crystal & case & theory & remark & mean atoms-in-molecules (AIM) charge by Bader partitioning for added F with Sn coordination number 1 [e] & mean F-Sn bond length for added fluorine bonded to 1 Sn [Å] \\
\hline
hydroxylated rutile SnO2(110), with 4.7 terminal OH and 4.7 bridging OH per nm², after adsorbing 3.1 HF per nm² & 1.29 nm² supercell & r²SCAN+rVV10 & sensitive to the slab's thickness & -0.76 & 1.973 \\